crystal & symmetry & method & remark & energy of formation [eV/atom] \\
\hline
Mg₃CaBa₄Ge₄ & Pm, #6 & r²SCAN & - & -0.6 \\
HfTaNb2C4 & R3m & GGA-PBEsol & - & -0.8 \\
K₅CsS₆ & Amm2, #38 & PET-OMAD-S (machine-learned potential) & - & -1.0 \\
CdSbO₃ & R3, #146 & revTPSS & doubtful: it includes the strain energy of another functional's geometry & -1.2 \\